Calculated properties

Formula, Symmetry, Method, Volume [Å^3/atom]
HfWTi2O8, "Pmm2, no. 25", PBEsol, 17.3